Calculated properties

| Formula | Functional | Remark | std. dev. over sites of the occupied H KS level, charge -1 [eV] |
|---|---|---|---|
| H_i defect in amorphous In-Al-Zn oxide, cation ratio In:Al:Zn = 3:1:2 | HISS | a learned potential made the glass; leaves out levels buried in the valence band | 0.23 |
| H_i defect in amorphous Ga-Sn oxide, cation ratio Ga:Sn = 1:1 | HSE06 (relaxed in HSE06) | a learned potential made the glass; probably too shallow; leaves out levels buried in the valence band | 0.25 |